Relaxed structures from a DFT study of S on Sb's site in Al4Sb3As (P-43m)

They can include metastable forms and reference structures, such as a clean host or a free molecule. Learned potentials proposed many of the starting structures, and made any amorphous part.

A periodic cell (Al24As6SSb17, charge +1), relaxed in r2SCAN+rVV10:
48
Lattice="-6.0351 -6.0351 6.0351 -6.0351 6.0351 6.0351 -6.0351 0 -12.0703" pbc="T T T"
Sb -9.007 0.047 -9.077
Al -7.41 1.546 -7.574
As -6.017 0.066 -6.099
Sb -9.015 3.032 -6.057
As -12.085 -5.972 -5.984
Sb -9.088 -3.003 -6.024
As -12.058 -0.06 -5.99
Al -7.473 -1.413 -4.647
Al -10.609 1.441 -4.609
Al -4.599 1.468 -4.578
Al -10.692 -4.488 -4.505
Al -13.44 -1.545 -4.498
S -12.069 -3.019 -3.024
Sb -15.051 -0.047 -3.004
Sb -9.088 -0.048 -3.043
Sb -3.017 0.011 -3.022
Sb -12.07 3.014 -3.024
Sb -6.061 3.018 -2.989
Al -10.699 -1.544 -1.548
Al -4.589 -1.458 -1.469
Al -16.663 -1.414 -1.4
Al -13.529 1.441 -1.436
Al -7.514 1.414 -1.44
Al -10.62 4.579 -1.448
Sb -9.094 -3.034 -0.051
As -12.082 -0.058 -0.055
As -6.035 -0.009 -0.012
Sb -9.054 3.011 0.004
Al -7.497 -1.458 1.405
Al -10.615 1.403 1.414
Al -13.533 -1.421 1.463
Al -4.609 1.457 1.451
Al -7.481 4.577 1.461
Sb -6.01 -3.016 2.981
Sb -15.129 0.044 3.028
Sb -9.053 -0.034 3.012
Sb -12.069 3.017 2.958
Sb -6.039 3.016 3.068
Al -7.468 -4.568 4.572
Al -10.607 -1.457 4.622
Al -4.568 -1.42 4.561
Al -7.49 1.401 4.614
Al -13.496 1.456 4.576
As -12.071 -0.008 6.039
Sb -9.052 3.01 6.024
Sb -9.012 -3.035 6.077
Al -10.591 1.414 7.468
Al -7.482 4.579 7.471

A periodic cell (Al24As6SSb17, charge -1), relaxed in r2SCAN+rVV10 with forces of up to 0.12 eV/Å left:
48
Lattice="-6.0351 -6.0351 6.0351 -6.0351 6.0351 6.0351 -6.0351 0 -12.0703" pbc="T T T"
Al -7.487 -1.387 -10.587
Sb -8.796 0.253 -8.947
Al -10.454 -1.342 -7.571
Al -6.938 2.066 -7.406
Sb -9.025 -3.01 -6.079
As -12.012 -0.015 -6.091
As -6.088 0.06 -6.002
Sb -9.067 2.985 -6.024
Al -10.726 -4.509 -4.726
Al -7.566 -1.401 -4.541
Al -10.584 1.363 -4.541
Al -4.603 1.431 -4.544
S -12.141 -3.081 -3.649
Sb -14.984 -0.126 -3.057
Sb -6.06 -3.004 -3.019
Sb -3.016 -0.027 -3.003
Sb -12.062 3.011 -3.039
Sb -6.196 2.971 -3.032
Sb -9.332 -0.293 -2.868
Al -7.631 1.305 -1.481
Al -13.497 1.416 -1.464
Al -4.591 -1.47 -1.421
Al -10.709 4.613 -1.398
Al -11.145 -1.985 -1.179
As -6.028 0.005 0.007
Sb -9.086 3.006 -0.031
Sb -9.032 -3.027 0.096
As -12.142 -0.012 0.079
Al -7.507 4.563 1.427
Al -7.433 -1.45 1.477
Al -13.692 -1.371 1.509
Al -10.645 1.446 1.453
Al -4.504 1.406 1.456
Sb -5.911 -3.005 3.009
Sb -9.069 -0.017 3.02
Sb -6.034 2.981 2.967
Sb -15.257 0.126 3.066
Al -7.448 -4.576 4.529
Al -10.712 -1.487 4.525
Al -7.477 1.442 4.587
Al -13.553 1.48 4.614
Al -4.573 4.526 4.558
Sb -9.094 -3.035 5.929
As -12.088 -0.014 6.017
As -6.031 6.004 5.955
Sb -9.027 3.019 6.064
Al -7.41 -1.552 7.311
Al -10.562 1.373 7.472

A periodic cell (Al48As12SSb35, charge +1), relaxed in r2SCAN+rVV10:
96
Lattice="6.0351 12.0703 6.0351 6.0351 6.0351 -12.0703 -6.0351 12.0703 -6.0351" pbc="T T T"
Al 1.379 19.646 -16.571
Sb 0.005 15.086 -15.089
Sb 2.981 18.155 -15.07
Al 4.596 13.499 -13.502
Al 1.45 16.653 -13.52
Al 4.563 25.567 -13.51
As 0.009 12.072 -12.066
Sb -3.007 15.097 -12.077
Sb 3.029 15.094 -12.069
As 0.017 18.161 -12.12
Sb 2.984 21.115 -12.103
As 6.025 6.094 -12.02
Sb 3.062 9.047 -12.036
As 6.054 12.031 -12.026
Al -1.437 16.683 -10.652
Al 1.472 13.503 -10.622
Al 4.596 16.67 -10.624
Al 1.451 19.56 -10.612
Al 4.575 22.702 -10.637
Al 4.66 10.548 -10.541
Sb 3.07 6.083 -9.074
Sb 0.001 9.064 -9.053
S 6.04 9.064 -9.057
Sb 9.015 12.036 -9.067
Sb 0.001 15.091 -9.053
Sb 6.041 15.101 -9.055
Sb 3.023 18.111 -9.054
Sb 6.043 21.136 -9.053
Sb 3.019 24.141 -9.056
Sb 3.063 12.043 -9.035
Sb 0.007 21.132 -9.049
Al 4.667 7.576 -7.573
Al 7.419 10.54 -7.569
Al 1.438 10.635 -7.479
Al -1.479 13.526 -7.469
Al 4.596 13.537 -7.482
Al 1.45 16.666 -7.481
Al 7.486 16.67 -7.484
Al 4.59 19.567 -7.484
Al 1.452 22.702 -7.478
Al 7.509 22.705 -7.467
Al 4.593 25.589 -7.485
Sb 3.068 9.078 -6.078
As 6.032 12.025 -6.088
As 0.017 6.044 -6.049
Sb -3.018 9.06 -6.035
As -0.007 12.085 -6.03
Sb -3.056 15.113 -5.996
Sb 3.023 15.098 -6.034
Sb 9.053 15.093 -6.041
As 0.009 18.121 -6.029
As 6.039 18.116 -6.038
Sb 3.019 21.132 -6.034
Al 1.474 7.495 -4.618
Al -1.474 10.647 -4.586
Al 4.598 10.632 -4.579
Al 1.455 13.527 -4.588
Al 7.495 13.493 -4.62
Al -1.432 16.669 -4.59
Al 4.596 16.668 -4.587
Al 10.631 16.652 -4.589
Al 1.452 19.573 -4.571
Al 7.478 19.562 -4.59
Al 4.587 22.7 -4.586
Sb 0.008 3.029 -3.029
Sb -3.006 6.04 -3.021
Sb 3.031 6.051 -3.026
Sb 0.003 9.061 -3.023
Sb 3.031 12.088 -3.019
Sb 0.008 15.096 -3.02
Sb 6.07 15.096 -3.042
Sb 3.023 18.113 -3.018
Sb -0.017 21.128 -2.992
Sb 3.008 24.141 -3.013
Al 1.453 4.598 -1.465
Al 1.46 10.632 -1.454
Al 4.61 13.54 -1.455
Al 7.521 16.683 -1.46
Al 4.591 19.562 -1.451
Al 4.596 7.493 -1.445
Al -1.431 13.527 -1.445
Al 1.456 16.665 -1.45
Al 1.439 22.718 -1.416
Sb 3.026 9.063 -0.001
As 0.012 12.077 -0.002
As 6.041 12.08 -0.002
Sb 3.028 15.098 -0.008
As 0 18.104 -0.002
Al 1.453 7.5 1.446
Al 1.458 13.533 1.445
Al 7.49 13.526 1.443
Al 4.598 16.668 1.435
Al 1.451 19.554 1.446
Al 4.596 10.633 1.451
Sb 3.02 12.079 3.016
Al 4.594 13.529 4.573

A periodic cell (Al48As12SSb35, charge -1), relaxed in r2SCAN+rVV10:
96
Lattice="6.0351 12.0703 6.0351 6.0351 6.0351 -12.0703 -6.0351 12.0703 -6.0351" pbc="T T T"
Sb -0.011 15.116 -15.1
Sb 2.905 18.211 -15.138
Al 1.435 16.695 -13.521
Al 4.55 19.557 -13.52
Al 4.419 25.472 -13.536
As 0.004 12.075 -12.072
Sb 3.015 15.108 -12.083
As 5.985 18.098 -12.058
As 0.048 18.176 -12.079
As 6.005 24.152 -12.079
Sb 3.034 21.108 -12.033
Al 4.666 10.514 -10.757
Al -1.406 16.691 -10.668
Al 7.493 13.431 -10.55
Al 1.512 13.475 -10.623
Al 4.564 16.649 -10.581
Al 1.505 19.526 -10.568
Al 7.449 19.556 -10.632
Al 4.582 22.703 -10.622
Al 7.457 25.609 -10.639
S 6.003 8.997 -9.667
Sb 3.123 11.974 -9.082
Sb 0.022 15.067 -9.081
Sb 9.016 18.082 -9.085
Sb 6.03 15.066 -9.042
Sb 3.018 18.074 -8.959
Sb 6.01 21.121 -9.044
Sb 3.014 24.152 -9.047
Sb 3.277 6.313 -8.905
Sb 8.761 11.804 -8.871
Al 1.444 10.637 -7.489
Al -1.461 13.517 -7.516
Al 4.59 13.491 -7.46
Al 7.469 16.644 -7.467
Al 1.436 22.69 -7.494
Al 7.469 22.704 -7.505
Al 4.594 25.607 -7.486
Al 5.143 8.112 -7.376
Al 1.407 16.624 -7.428
Al 4.603 19.545 -7.432
Al 6.964 10.117 -7.249
As 0.012 6.057 -6.055
Sb 3.013 9.097 -6.051
Sb -3.014 15.111 -6.083
Sb 9.017 21.1 -6.091
Sb 3.026 3.048 -6.05
As -0.011 12.095 -6.049
As 5.991 12.079 -5.958
Sb 3.011 15.06 -6.011
Sb 9.046 15.101 -6.006
As -0.068 18.078 -5.999
As 6.069 18.107 -5.988
Sb 2.99 21.116 -6.026
Al -4.704 13.583 -4.753
Al 1.44 7.525 -4.619
Al -1.51 10.689 -4.6
Al 1.428 13.516 -4.556
Al 7.461 13.54 -4.566
Al 4.596 16.648 -4.575
Al 1.407 19.534 -4.589
Al 4.584 22.686 -4.6
Al 4.514 10.665 -4.534
Al -1.568 16.685 -4.504
Al 10.569 16.73 -4.539
Al 7.566 19.522 -4.522
Sb 3.026 6.057 -3.063
Sb -0.026 9.106 -3.043
Sb 6.023 9.056 -3.03
Sb -0.036 15.1 -3.015
Sb 6.101 15.168 -2.971
Sb 3.005 18.105 -3.023
Sb -0.105 21.037 -3.017
Sb 6.046 21.127 -3.034
Sb 2.988 24.117 -3.034
Sb 2.991 12.105 -2.931
Al 1.456 4.608 -1.499
Al -1.452 7.509 -1.468
Al 4.58 7.484 -1.452
Al 7.622 16.808 -1.488
Al 4.587 19.568 -1.462
Al 1.39 22.635 -1.496
Al 1.42 10.614 -1.4
Al 4.612 13.576 -1.428
Al 1.423 16.666 -1.447
As 0.011 6.048 -0.043
Sb 2.983 9 0.026
As 6.029 12.069 0
Sb 2.997 15.109 0.012
Sb 3.003 21.135 -0.017
Al 4.566 10.6 1.429
Al 7.486 13.532 1.426
Al 4.59 16.684 1.428
Sb 6.024 15.094 2.993
Sb 3.007 18.127 3
Al 4.557 13.504 4.532
As 5.987 12.028 5.966

A periodic cell (Al24As6SSb17, charge +1), relaxed in HSE06:
48
Lattice="-6.0351 -6.0351 6.0351 -6.0351 6.0351 6.0351 -6.0351 0 -12.0703" pbc="T T T"
Sb -9.007 0.047 -9.077
Al -7.414 1.548 -7.578
As -6.017 0.065 -6.099
Sb -9.015 3.032 -6.057
As -12.085 -5.972 -5.984
Sb -9.088 -3.003 -6.025
As -12.058 -0.06 -5.99
Al -7.477 -1.416 -4.643
Al -10.606 1.443 -4.606
Al -4.596 1.471 -4.575
Al -10.688 -4.486 -4.501
Al -13.443 -1.548 -4.494
S -12.069 -3.019 -3.024
Sb -15.051 -0.046 -3.004
Sb -9.088 -0.047 -3.043
Sb -3.017 0.012 -3.021
Sb -12.07 3.014 -3.024
Sb -6.061 3.018 -2.989
Al -10.695 -1.547 -1.551
Al -4.585 -1.461 -1.473
Al -10.616 4.576 -1.452
Al -16.66 -1.417 -1.404
Al -13.533 1.444 -1.439
Al -7.517 1.417 -1.444
Sb -9.094 -3.034 -0.051
As -12.082 -0.058 -0.055
As -6.035 -0.009 -0.012
Sb -9.054 3.011 0.003
Al -7.501 -1.461 1.409
Al -10.612 1.405 1.417
Al -13.536 -1.424 1.466
Al -4.606 1.459 1.455
Al -7.484 4.574 1.465
Sb -6.01 -3.016 2.981
Sb -15.129 0.045 3.028
Sb -9.053 -0.034 3.012
Sb -12.069 3.017 2.958
Sb -6.039 3.016 3.068
Al -7.472 -4.565 4.568
Al -10.604 -1.461 4.618
Al -4.565 -1.423 4.558
Al -7.494 1.403 4.611
Al -13.5 1.458 4.573
As -12.071 -0.008 6.039
Sb -9.052 3.01 6.024
Sb -9.012 -3.034 6.077
Al -10.588 1.417 7.472
Al -7.485 4.576 7.475

A periodic cell (Al24As6SSb17, charge -1), relaxed in HSE06:
48
Lattice="-6.0351 -6.0351 6.0351 -6.0351 6.0351 6.0351 -6.0351 0 -12.0703" pbc="T T T"
Al -7.503 -1.396 -10.575
Sb -8.791 0.27 -8.952
Al -10.451 -1.333 -7.581
Al -6.932 2.068 -7.377
Sb -9.024 -3.002 -6.088
As -6.08 0.045 -6.001
Sb -9.075 2.993 -6.027
Al -10.724 -4.509 -4.731
Al -4.597 1.433 -4.551
Al -7.582 -1.395 -4.532
Al -10.578 1.356 -4.536
S -12.152 -3.097 -3.645
Sb -14.978 -0.134 -3.066
Sb -6.066 -2.995 -3.014
Sb -3.016 -0.03 -3.007
Sb -12.059 3.005 -3.039
Sb -6.177 2.979 -3.034
Sb -9.329 -0.282 -2.838
Al -7.626 1.32 -1.487
Al -13.503 1.415 -1.469
Al -4.589 -1.473 -1.423
Al -10.695 4.609 -1.409
Al -11.141 -1.981 -1.18
As -6.037 0.002 0
Sb -9.091 3.001 -0.026
Sb -9.03 -3.023 0.084
As -12.139 -0.007 0.075
Al -7.505 4.556 1.425
Al -7.438 -1.456 1.475
Al -13.684 -1.379 1.501
Al -4.511 1.396 1.461
Al -10.651 1.452 1.462
Sb -5.917 -3 3.016
Sb -9.075 -0.023 3.017
Sb -6.024 2.985 2.968
Sb -15.252 0.126 3.052
Al -7.452 -4.578 4.53
Al -10.702 -1.492 4.537
Al -7.483 1.447 4.57
Al -13.557 1.477 4.608
Al -4.572 4.536 4.556
Sb -9.094 -3.048 5.943
As -12.085 -0.011 6.022
As -5.983 -0.005 5.97
As -6.047 5.997 5.966
Sb -9.028 3.014 6.061
Al -7.404 -1.562 7.304
Al -10.561 1.381 7.482

A periodic cell (Al24As6SSb17, net moment 1 μB), relaxed in HSE06:
48
Lattice="-6.0351 -6.0351 6.0351 -6.0351 6.0351 6.0351 -6.0351 0 -12.0703" pbc="T T T"
Sb -9.009 0.05 -9.078
Al -7.388 1.54 -7.591
Al -10.631 4.597 -7.464
As -6.049 0.045 -6.083
Sb -9.014 3.018 -6.076
As -12.076 -5.998 -6.013
Sb -9.114 -3.018 -6.011
As -12.068 -0.048 -6.013
Al -7.499 -1.433 -4.629
Al -10.606 1.438 -4.617
Al -4.607 1.459 -4.584
Al -10.733 -4.512 -4.5
Al -13.427 -1.529 -4.504
S -12.083 -3.012 -3.028
Sb -15.057 -0.052 -3.014
Sb -9.115 -0.066 -3.034
Sb -3.028 -0.001 -3.027
Sb -12.08 3.009 -3.027
Sb -6.079 3.008 -3.001
Al -10.756 -1.546 -1.547
Al -4.602 -1.475 -1.477
Al -7.538 1.407 -1.451
Al -13.551 1.442 -1.432
Al -10.635 4.58 -1.45
Sb -9.118 -3.031 -0.065
As -12.09 -0.042 -0.037
As -6.045 -0.018 -0.022
Sb -9.069 3.006 -0.001
Al -7.515 -1.472 1.402
Al -10.628 1.413 1.427
Al -4.612 1.446 1.439
Al -13.558 -1.423 1.46
Al -7.49 4.557 1.46
Sb -6.018 -3.021 2.98
Sb -15.143 0.044 3.027
Sb -9.066 -0.038 3.009
Sb -12.087 3.006 2.969
Sb -6.039 2.998 3.045
Al -7.48 -4.579 4.565
Al -10.614 -1.478 4.614
Al -4.564 -1.422 4.554
Al -7.501 1.408 4.596
Al -13.512 1.451 4.579
As -12.082 -0.02 6.04
Sb -9.058 3.008 6.019
Sb -9.008 -3.034 6.082
Al -10.595 1.413 7.466
Al -7.489 4.581 7.468

A periodic cell (Al24As6SSb17, charge +1), relaxed in DD-RSH-CAM:
48
Lattice="-6.0351 -6.0351 6.0351 -6.0351 6.0351 6.0351 -6.0351 0 -12.0703" pbc="T T T"
Sb -9.007 0.047 -9.077
Al -7.413 1.548 -7.577
As -6.017 0.066 -6.099
Sb -9.015 3.032 -6.057
As -12.085 -5.972 -5.984
Sb -9.088 -3.003 -6.025
As -12.058 -0.06 -5.99
Al -7.476 -1.415 -4.644
Al -10.607 1.442 -4.607
Al -4.597 1.47 -4.575
Al -10.689 -4.487 -4.502
Al -13.442 -1.548 -4.495
S -12.069 -3.019 -3.024
Sb -15.051 -0.046 -3.004
Sb -9.088 -0.047 -3.043
Sb -3.017 0.012 -3.022
Sb -12.07 3.014 -3.024
Sb -6.061 3.018 -2.989
Al -10.696 -1.546 -1.551
Al -4.586 -1.461 -1.472
Al -10.617 4.577 -1.451
Al -16.661 -1.416 -1.403
Al -13.532 1.443 -1.438
Al -7.516 1.416 -1.443
Sb -9.094 -3.034 -0.051
As -12.082 -0.058 -0.055
As -6.035 -0.009 -0.012
Sb -9.054 3.011 0.003
Al -7.5 -1.46 1.408
Al -10.613 1.404 1.416
Al -13.535 -1.424 1.465
Al -4.607 1.459 1.454
Al -7.483 4.575 1.464
Sb -6.01 -3.016 2.981
Sb -15.129 0.045 3.028
Sb -9.053 -0.034 3.012
Sb -12.069 3.017 2.958
Sb -6.039 3.016 3.068
Al -7.471 -4.566 4.569
Al -10.605 -1.46 4.619
Al -4.566 -1.422 4.559
Al -7.493 1.402 4.612
Al -13.499 1.457 4.573
As -12.071 -0.008 6.039
Sb -9.052 3.01 6.024
Sb -9.012 -3.034 6.077
Al -10.589 1.416 7.471
Al -7.485 4.576 7.474

A periodic cell (Al24As6SSb17, charge -1), relaxed in DD-RSH-CAM:
48
Lattice="-6.0351 -6.0351 6.0351 -6.0351 6.0351 6.0351 -6.0351 0 -12.0703" pbc="T T T"
Al -7.503 -1.393 -10.574
Sb -8.788 0.275 -8.948
Al -10.449 -1.33 -7.581
Al -6.932 2.067 -7.382
Sb -9.024 -3.002 -6.087
As -6.082 0.047 -6.003
Sb -9.074 2.99 -6.029
Al -10.728 -4.506 -4.729
Al -4.598 1.434 -4.552
Al -7.582 -1.392 -4.532
Al -10.577 1.353 -4.535
S -12.15 -3.095 -3.639
Sb -14.975 -0.137 -3.066
Sb -6.066 -2.994 -3.017
Sb -3.017 -0.03 -3.007
Sb -12.058 3.005 -3.041
Sb -6.18 2.979 -3.035
Sb -9.333 -0.288 -2.834
Al -7.627 1.317 -1.488
Al -13.502 1.415 -1.47
Al -4.59 -1.473 -1.422
Al -10.697 4.61 -1.408
Al -11.142 -1.981 -1.185
As -6.037 0.003 0
Sb -9.09 3.001 -0.028
Sb -9.032 -3.02 0.081
As -12.139 -0.009 0.073
Al -7.504 4.557 1.424
Al -7.436 -1.456 1.475
Al -13.686 -1.376 1.5
Al -4.51 1.394 1.461
Al -10.652 1.451 1.46
Sb -5.915 -3 3.017
Sb -9.075 -0.023 3.018
Sb -6.024 2.984 2.967
Sb -15.255 0.129 3.053
Al -7.45 -4.578 4.53
Al -10.704 -1.492 4.537
Al -7.482 1.446 4.572
Al -13.556 1.477 4.608
Al -4.572 4.536 4.557
Sb -9.094 -3.048 5.944
As -12.085 -0.01 6.021
As -5.981 -0.006 5.971
As -6.046 5.997 5.967
Sb -9.028 3.015 6.063
Al -7.398 -1.565 7.306
Al -10.56 1.378 7.482

A periodic cell (Al24As6SSb17, net moment 1 μB), relaxed in DD-RSH-CAM:
48
Lattice="-6.0351 -6.0351 6.0351 -6.0351 6.0351 6.0351 -6.0351 0 -12.0703" pbc="T T T"
Sb -9.009 0.05 -9.078
Al -7.387 1.539 -7.591
Al -10.632 4.598 -7.463
As -6.049 0.045 -6.083
Sb -9.014 3.018 -6.076
As -12.076 -5.998 -6.013
Sb -9.114 -3.018 -6.011
As -12.068 -0.048 -6.013
Al -7.498 -1.432 -4.63
Al -10.607 1.438 -4.617
Al -4.608 1.458 -4.584
Al -10.733 -4.513 -4.501
Al -13.426 -1.528 -4.505
S -12.083 -3.012 -3.028
Sb -15.057 -0.052 -3.014
Sb -9.115 -0.066 -3.034
Sb -3.028 -0.001 -3.027
Sb -12.08 3.009 -3.027
Sb -6.079 3.008 -3.001
Al -10.757 -1.545 -1.546
Al -4.602 -1.474 -1.476
Al -7.537 1.406 -1.451
Al -13.55 1.441 -1.431
Al -10.636 4.581 -1.449
Sb -9.118 -3.031 -0.065
As -12.09 -0.042 -0.037
As -6.045 -0.018 -0.022
Sb -9.069 3.006 -0.001
Al -7.514 -1.472 1.402
Al -10.629 1.413 1.426
Al -4.612 1.445 1.438
Al -13.557 -1.422 1.46
Al -7.49 4.558 1.46
Sb -6.018 -3.021 2.98
Sb -15.143 0.044 3.027
Sb -9.066 -0.038 3.009
Sb -12.087 3.006 2.969
Sb -6.039 2.998 3.045
Al -7.48 -4.58 4.566
Al -10.614 -1.477 4.615
Al -4.565 -1.421 4.555
Al -13.511 1.45 4.58
Al -7.5 1.408 4.596
As -12.082 -0.02 6.04
Sb -9.058 3.008 6.019
Sb -9.008 -3.034 6.082
Al -10.596 1.412 7.465
Al -7.488 4.581 7.467
